First-principles data

| Crystal | Symmetry | Theory | D(E) averaged from about 0.2 eV below to about 0.2 eV above EF [states/eV per atom] | Isotropic shear modulus μ (Hill approximation) [GPa] | E_VRH [GPa] | C11 [GPa] | C12 [GPa] | C13 [GPa] |
|---|---|---|---|---|---|---|---|---|
| tetragonal LaRh2P2 | I4/mmm, no. 139 | DFT (PBEsol) | 0.407 | 79.57 | 206.8 | 264.3 | 116.0 | 125.6 |